Simulation summary

| Crystal | Symmetry | Case | Theory | Remark | Result | expt. |
|---|---|---|---|---|---|---|
| Zr(SeO₃)₂ | P2₁, No. 4 | - | r2SCAN+rVV10 | - | formation enthalpy -1.81 eV atom⁻¹ | Zr(SeO3)2 (phase not stated): formation enthalpy = -1609.5 kJ/mol, or -1.8535 eV/atom (298.15 K, HF solution calorimetry) |
| RbBaSnNbO₆ | P4/nmm, No. 129 | - | DD-r2SCANH with spin-orbit coupling | - | calculated band gap 5.53 eV | - |
| Os₂GeSi₂ | Pbcn, No. 60 | - | DFT-r2SCAN | - | shear elastic modulus 132 GPa; elastic modulus (E) 332 GPa | - |
| BeZn₃Ge₂AsP₃Se₂ | Pmm2, No. 25 | temperature: 300 | Boltzmann equation in PET-MAD, on a structure that the potential relaxed and DFT didn't | - | κ_C/(κ_P + κ_C) at 300 K (phonon BTE, ML potential) 0.44 %; τ_4ph⁻¹/τ_tot⁻¹ for heat-carrying phonons at T = 300 K (machine-learned potential, Boltzmann equation) 7.7 %; MLIP-BTE mean free path Λ_50 at 50% thermal conductivity accumulation at 300 K 193.0 nm; κ_lat (a axis, 300 K, MLIP-BTE) 26.15 W/m-K; κ_L along b at 300 K (BTE, MLIP) 26.39 W/m-K; κ_ph ∥ c (300 K, BTE, ML potential) 14.92 W/m-K | - |
| Bi₂Sn₂O₇ | I-42d, No. 122 | - | SCAN | - | formation enthalpy -1.54 eV atom⁻¹ | - |
| Zn4Sn2SeS3Cl8 | P2/c | gap: HSE06, wavelength: 589, thickness: 500 | r2SCAN with spin-orbit coupling, by independent particles and with the shift to HSE06's gap, at long wavelengths | - | index of refraction n(λ → ∞) at the independent-particle level with spin-orbit effects 2.02; Δn(ω→0) (IPA+SOC) 0.027 | - |
| ZnSb₂O₄ | P4₂/mbc, No. 135 | temperature: 300 | Boltzmann equation in r2SCAN | - | isotropic average of the lattice thermal conductivity tensor at 300 K (Boltzmann transport, r2SCAN meta-GGA) 1.96 W/m-K; lowest directional κ_L at 300 K (r2SCAN, phonon BTE) 1.55 W/m-K; max-to-min anisotropy ratio of the phonon thermal conductivity at 300 K from r²SCAN BTE calculations 1.78; r2SCAN Boltzmann-equation mean phonon linewidth relative to frequency at 300 K 3.30 %; off-diagonal share of the lattice thermal conductivity at 300 K from r2SCAN Boltzmann transport 19.00 % | - |
| TlAgCd₂Te₄ | Pmn2₁, No. 31 | - | r2SCAN+rVV10 | - | crystal density 6.28 g/cm³; E_coh 2.58 eV atom⁻¹ | - |
| (11-22) Ac₅Pb₃Ge surface | P6₃/mcm, No. 193 | - | DFT-r2SCAN | - | surface energy σ 0.72 J/m2 | - |
| Cs2ZnSnTe4 | Cc | - | DFT-HSE06 | - | calculated smallest valence-to-conduction band separation at the same k-point 1.32 eV; calculated E_g (with SOC) 1.17 eV | - |
| Tl2ZnSiTe4 | I-42m | temperature: 900, bands: hse06, carriers: holes, doping: 19 | perturbation theory (r2SCAN) | - | optical dielectric constant (AMSET input) 10.5 | - |
| Li5Sc4TaIr4HgSn5 | I-4 | - | DFT-r2SCAN | - | compression modulus 119 GPa | - |
| 24R-SiC | - | - | DFT-r2SCAN | - | magnetization M 0.00 μB/atom | - |
| ScAsSe₃ | R3m, No. 160 | - | vdW-DF-cx | - | formation enthalpy -0.92 eV atom⁻¹ | - |
| K₄Ca₃LaMn₈Sn₄Sb₄ | P4mm, No. 99 | - | DFT-r2SCAN | the magnetic order is undecided | maximum local magnetic moment 4.20 μB; magnetisation μ_0M 0.01 T; absolute spin polarisation at the Fermi level 50 %; energetic preference for ferromagnetism over the lowest-lying alternative ordering -210 meV per magnetic atom | - |
| Tl2Sc2Te3Se | R-3m | gap: own, wavelength: 365, period: 100, width: 30, height: 150 | Meep, on r2SCAN | - | wire-grid polarisation extinction ratio for 365 nm light 44.0 dB; wire-grid polarizer transmittance at 365 nm 61 % | - |
| Co7Si12O24Cl14 | P-3 | - | r2SCAN+U+rVV10 | - | volume per atom 16.9 Å3/atom | - |
| GeS | Cmcm, No. 63 | - | r2SCAN+D4 | - | compression modulus 26 GPa | GeS (alpha-SnS type, Pnma): bulk modulus = 40.7 GPa |
| Cd₂SnSiAs₄ | I-4, No. 82 | - | r2SCAN+rVV10 | - | formation enthalpy -0.18 eV atom⁻¹ | - |
| ScZrTe3 | Imm2 | - | DFT-r2SCAN | - | v_F (rms) 4.87 10⁵ m/s; plasma frequency ω_p along a 3.69 eV; plasma frequency for light polarized along b 3.32 eV; c-axis plasma energy ħω_p 2.08 eV | - |
| (110) Ag₂ZnGeS₄ surface | P-42m, No. 111 | - | DFT-r2SCAN | - | ionisation energy 6.20 eV | - |
| Al₂BiP | I-42d, No. 122 | - | DFT-r2SCAN | - | volume per atom 25.6 Å3/atom | - |
| (01-18) Ti₄In₂B₂C surface | R-3m, No. 166 | - | DFT-r2SCAN | - | surface energy σ 2.09 J/m2 | - |
| Nb₃VO₆ | C222₁, No. 20 | - | r2SCAN+U | - | formation enthalpy -2.63 eV atom⁻¹ | - |
| Sr₄Ge₃N₂ | P2₁/m, No. 11 | - | r2SCAN+rVV10, from the Fermi surface | - | average plasma frequency 1.95 eV | - |
| LiCaBr₅ | Pnma, No. 62 | - | DFT-r2SCAN | - | formation enthalpy -1.45 eV atom⁻¹ | - |
| schafarzikite-type MgSb₂O₄ | - | - | r2SCAN+rVV10 | - | crystal density 5.22 g/cm³; energy relative to competing phases -43 meV atom⁻¹; E_coh 4.64 eV atom⁻¹ | density = 5.09 g/cm³ |
| BaPbLuTaO₆ | R3, No. 146 | - | DFT-r2SCAN | - | formation enthalpy -3.04 eV atom⁻¹ | - |
| BaMgZnSb₂ | P3m1, No. 156 | - | DFT-r2SCAN | - | formation enthalpy -0.79 eV atom⁻¹ | - |
| Be₂Ge₃O₈ | Pmn2₁, No. 31 | - | DFT-r2SCAN | - | compression modulus 220 GPa | - |
| Bi₂MgO₄ | P4₂/mbc, No. 135 | - | DFT-HSE06 | - | calculated smallest valence-to-conduction band separation at the same k-point 3.38 eV | - |
| Mg4RhCu | P6222 | spin-orbit: if heavy | DFT-r2SCAN | - | ρ(300 K) for 8 nm × 8 nm wire (r2SCAN, SOC-corrected where applicable) 27.9 micro-ohm cm | - |